DFT results

| Formula | Space group | Case | Theory | V/N [Å^3/atom] |
|---|---|---|---|---|
| Ag2Cl3Cs | Immm | - | DFT-r2SCAN | 28.4 |
| Cu3W4 | P6/mmm | - | DFT-PBEsol | 13.7 |
| CaLaZn3In | P3m1 | - | DFT-PBEsol | 23.0 |
| AlAsGaP | R3m | [0001] axis strained uniaxially by -3% | rSCAN | 21.3 |